compound, symmetry, theory, remark, calculated E_g [eV]
MnCmGe2O7, "Cmme, #67", r²SCAN+U, -, 1.55
Na2CdPdF6, "P21/c, #14", hybrid DFT (HSE06), -, 3.87
Ag2MnCl6, "P21/c, #14", r²SCAN+U, -, 0.00
Au2AlTe3, Cc, hybrid DFT (HSE06), -, 0.00
βII-Li2ZnSiO4, -, hybrid DFT (HSE06), -, 5.88
Li2MnNpCl8, "P2/m, #10", hybrid DFT (HSE06), -, 2.61
BaPt2SbAs, P21/m, hybrid DFT (HSE06), -, 0.00
Ag3InS3, P21/c, DFT (r2SCAN), -, 0.60
Sc2Pt4InGe, "Amm2, #38", DFT (r2SCAN), -, 0.00
InCrZrS3, Cmcm, hybrid DFT (HSE06), -, 0.00
Ba2Ca2P2Se, "I4/mmm, #139", hybrid DFT (HSE06), -, 1.01
MgHgTe2, "I-42d, #122", hybrid DFT (HSE06), -, 1.63
Mg2Pd2AgZn5, "P4/mbm, #127", DFT (r2SCAN), -, 0.00
SrAg2MnV2O8, "C2/c, #15", hybrid DFT (HSE06), -, 2.92
Na4PmTm3Te8, R-3m, hybrid DFT (HSE06), 4f levels left out, 1.78
Ta2WB2, "P4/mbm, #127", DFT (r2SCAN), -, 0.00